Task: estimate the hybrid DFT (HSE06) result for BeZnS₂ (#115) (remark: doubtful: it includes the strain energy of another functional's geometry).
Answer: energy of mixing ΔE_mix (reference states: ZnS and BeS, both in space group F4̄3m) 39.06 meV/atom